Calculated properties

At the a collision-limit estimate on r2SCAN-D4//PBE0-D3(BJ) with Lindemann falloff level, the gas-phase reaction Mo(C6H6)2 → Mo(C6H6) + C6H6 (remark: not checked against measurements) shows a log10(k_max / s⁻¹) at 300 °C in 100 Pa N2, with k_max an upper bound on the rate constant of -12.4.